First-principles data

[DFT-PBE] NaH2F3 (space group Cmcm): net magnetization = 0.0 μ_B/atom
[DFT-r2SCAN] RbYbPt8 (space group #191): net magnetization = 0.0 μ_B/atom
[DFT-r2SCAN] LaPt3Ag2 (space group P6/mmm): net magnetization = 0.0 μ_B/atom
[DFT-r2SCAN] YTa4C5 (space group I4/m): net magnetization = 0.0 μ_B/atom
[DFT-r2SCAN] NaAlF4 (space group Cmcm): net magnetization = 0.0 μ_B/atom
[DFT-r2SCAN] Ca2CrRuO6 (space group #14): net magnetization = 0.4 μ_B/atom
[DFT-r2SCAN] Ta4GaC3 (space group #194): net magnetization = 0.0 μ_B/atom
[DFT-r2SCAN] TiCoBe2Ge (space group #139): net magnetization = 0.0 μ_B/atom
[DFT-r2SCAN] Mg2CoH6 (space group Fm-3m): net magnetization = 0.1 μ_B/atom
[r2SCAN+rVV10] NaGaSe2S2 (space group #1): net magnetization = 0.0 μ_B/atom
[DFT-r2SCAN] ScCo2Si (space group Fm-3m): net magnetization = 0.0 μ_B/atom
[DFT-r2SCAN] Zr2Mn3Ni (space group #166): net magnetization = 1.2 μ_B/atom